| Compound | Space group | Case | Functional | Remark | Result |
|---|---|---|---|---|---|
| amorphous In-Ga-Zn oxide (In:Ga:Zn = 1:1:4) | - | Zn atom (bonded to 4 O; 3.84 Å from the defect) at an O vacancy holding one H (charge +1; as H on metal; the missing O was bonded to 1 In, 1 Ga and 1 Zn; nearest metals In at 1.8 Å, Zn at 2.5 Å, Ga at 2.6 Å, In at 3.2 Å and Zn at 3.4 Å) | r2SCAN | such values missed their lab check; a learned potential made the glass | quadrupole coupling C_Q of ⁶⁷Zn 12.0 MHz; field-gradient asymmetry η 0.78 |
| wurtzite GaN | P63mc | vacancy of N next to interstitial H, net spin 1 μB at charge +1 and 0 μB at charge 0 | r2SCAN | one charge is never the lowest (negative U); such values missed their lab check | relaxation energy (charge +1, from the geometry of charge 0) 0.96 eV; Huang Rhys factor (charge +1, from the geometry of charge 0) 34; effective phonon energy (charge +1, along the +1/0 configuration coordinate) 25 meV; relaxation energy (charge 0, from the geometry of charge +1) 1.00 eV; Huang Rhys factor (charge 0, from the geometry of charge +1) 30; effective phonon energy (charge 0, along the +1/0 configuration coordinate) 30 meV |
| the gas-phase protolysis GeCl4 + HCOOH → GeCl3OCHO + HCl | - | - | ωB97X-D3(BJ) | - | activation entropy at 298 K and 1 bar (from separated reactants, singlet path) -161.7 J/(mol K); zero-point contribution to the activation enthalpy (from separated reactants, singlet path) -8.8 kJ/mol |
| reaction MoH2Cp2* + H* → MoHCp2* + H2* on Si-terminated tetragonal MoSi2(112) | - | - | harmonic transition-state theory on RPBE//rev-vdW-DF2 | - | log10 of the forward rate constant in s⁻¹ (200 °C, per site at unit coverages) 2.4; log10 of the forward rate constant in s⁻¹ (300 °C, per site at unit coverages) 4.2; log10 of the forward rate constant in s⁻¹ (400 °C, per site at unit coverages) 5.4; log10 of the backward rate constant in s⁻¹ (300 °C, per site at unit coverages) 5.0 |
| Ga–O bond cleavage in Ga(OH)F(H$_{2}$O)-OGa(OH)$_{2}$(H$_{2}$O) (a cluster model of Ga$_{2}$O$_{3}$) by H$_{2}$O$_{2}$ in aqueous solution with the reagent's O–O bond left intact | - | 3 additional explicit water molecules, 1 M etchant, pathway in which the metal first binds the incoming group | LC-ωPBE-D3(BJ)/SMD//B3LYP-D4 | this method missed its lab check; the metal has fewer neighbors than in many solids, so may react far more easily than its film; the metal may hold too few waters; ωB97M-V's barriers on metals are below measured ones; forms with a further bridge, which can be much lower, were left out | Gibbs energy barrier at 25 °C (largest rise from the reactants or any minimum reached first) 48.0 kJ/mol; log10 of the Eyring rate per bond in s⁻¹ (25 °C, 1 mol/L of etchant) 4.4 |
| Mg impurity at the coincidence interface of (110)-oriented Mo and (0001)-oriented Ru | - | solute coverage 1 atom per 1.05 nm², 15:16 coincidence cell, 24.7° rotation, Ru strained 3% and 0.9% | RPBE | the same calculation in r2SCAN missed its lab check; an idealized interface, with no sites tried inside the Ru | Rice-Wang change in the work of separation per solute atom (negative if embrittling) (solute on the Mo fracture surface) -0.85 eV |
| cubic elemental silver | Fm-3m | Cd substituting for Ag at the unstable stacking fault for 1/6[11-2] slip on (111) | RPBE on r²SCAN geometries | not checked against measurements | segregation energy (on the site nearest the fault plane, negative if bound) -0.017 eV |
| α-quartz silicon dioxide | - | $\mathrm{Al_{Si}}$–$\mathrm{B_{Si}}$ complex, spin-1/2 center with charge -1 and roughly C1 symmetry | DD-PBE0 on HSE06 geometries | HSE06, which gave the structure, may spread the hole too far | net spin on all the Al atoms 0.00 electrons; net spin on all the B atoms -0.01 electrons; net spin on all the O atoms 1.02 electrons; net spin on all the Si atoms 0.00 electrons |
| reaction Mo(CH2CHCH2)Cp(CO)2* → Mo(CH2CHCH2)Cp(CO)* + CO* on Mo(110) precovered with 1.7 (Cp) per nm² | - | slab area 1.75 × 10⁻¹⁴ cm² per cell | rev-vdW-DF2 | this method missed its lab check on clean surfaces' barriers; an adsorbed state may be short-lived | activation barrier from the adsorbed reactant 0.42 eV |
| CH$_{3}$OH* dissociation to CH$_{3}$O* + H* on the NiAl(110) surface exposing both Al and Ni | - | - | optB88-vdW//rev-vdW-DF2 | the same calculation in rev-vdW-DF2 missed its lab check | activation barrier from the adsorbed reactant 0.53 eV; energy of the transition state relative to the gas-phase reactant -0.22 eV |
| fluorinated m-HfO$_{2}$(-111) with 18.3 F/nm² | - | ligand transfer F* + AlCl(CH3)2 → Cl* + AlF(CH3)2, which hands Cl to a top Hf atom (originally bonded to 5 F and 3 O), periodic surface cell, 1.31 nm² in area | RPBE//r²SCAN+rVV10 | not checked against measurements; the ligand ends on another atom; the starting site has a lower form; the surface is metastable, as it has a lower form | reaction energy (from the separated reactants to the separated products) 0.25 eV; desorption energy of the gaseous product -0.33 eV |
| Al(CH$_{3}$)$_{2}$Cl$_{2}$ adsorbed on the Al-terminated (110) surface of γ-TiAl | - | - | optB88-vdW//rev-vdW-DF2 | the same calculation in rev-vdW-DF2 missed its lab check; some starts fell apart, so it may be short-lived | formation energy (against Al(s), CH4(g), HCl(g) and H2(g)) -2.88 eV |
| pre-reaction complex of the gas-phase protolysis TiF$_{4}$ + H$_{2}$O$_{2}$ → Ti(OOH)F$_{3}$ + HF | - | multiplicity: singlet | ωB97M-V//ωB97X-D3(BJ) | not checked against measurements | enthalpy at 298 K relative to the separated reactants -45.7 kJ/mol |
| β-trisilicon tetranitride | - | $\mathrm{C_{Si}}$–$\mathrm{P_{Si}}$ complex, charge 0, spin 1/2, about C1 symmetry, nucleus: C with 3 N at 1.44 to 1.46 Å, part of the defect and with the most spin | HSE06 | - | principal ¹³C hyperfine value (smallest in size) 96.2 MHz; principal ¹³C hyperfine value (middle in size) 96.8 MHz; principal ¹³C hyperfine value (largest in size) 332 MHz; core-polarization part of the isotropic ¹³C hyperfine coupling -94.8 MHz |
| a single F adatom on bare tetragonal W2N(001), of the β-Mo2N type | - | - | rev-vdW-DF2 | the surface is metastable, as it has a lower form | distance to the nearest W atom (at its lowest site) 1.92 Å; height above the clean surface's outermost atom (at its lowest site) 1.76 Å; Bader charge (at its lowest site) -0.67 e; magnitude of its Hirshfeld spin moment (at its lowest site) 0.00 μB |
| gaseous MoHCl⁻ | - | sextet, anion of: chlorohydridomolybdenum | ωB97X-D3(BJ) | - | Hirshfeld charge on the Mo atom -0.16 e; Hirshfeld charge on the H atom -0.30 e; Hirshfeld charge on the Cl atom -0.53 e; Hirshfeld spin population on the Mo atom 4.82; Hirshfeld spin population on the H atom 0.05; Hirshfeld spin population on the Cl atom 0.13 |